Computed values

When an O atom (of a hydroxyl; neighbours Zn at 2.02 Å (which has 4 O), Zn at 2.16 Å (5 O), In at 2.31 Å (3 O); H at 0.966 Å; 0.97 Å from the defect) at interstitial H (charge -1; as a hydroxyl; nearest metals Zn at 2.6 Å, Zn at 2.6 Å, In at 2.7 Å, Ga at 2.8 Å and Ga at 3.1 Å) in amorphous InGaZnO4 of low density (4.75 g/cm³) is calculated with LAK ΔSCF on r2SCAN geometries (remark: a learned potential made the glass; metals trap two of the electrons, and in HSE06 such forms are almost never as stable as charge +1; without the cell's charged background, about 0.2 eV higher per unit of positive charge), the O 1s core-level shift (CLS) from the mean O binding energy in the pristine film is 1.23 eV.